Calculated properties

compound	symmetry	theory	ΔE_f [eV atom⁻¹]
Cu4S3O	I-42m	r2SCAN+D4	-0.31